First-principles data

Formula; Case; Theory; Remark; C_Q(¹⁷O) [MHz]
non-crystalline InGaZnO4; "O atom (bonded to 2 In, 1 Ga and 1 Zn; 2.75 Å from the defect) at an O vacancy holding one H (charge +1; as H on metal; the missing O was bonded to 2 In and 1 Ga; nearest metals Ga at 1.9 Å, In at 2.1 Å, In at 2.7 Å, In at 3.5 Å and In at 3.6 Å)"; HSE06 on r2SCAN geometries; "such values missed their lab check; a learned potential made the glass"; 2.58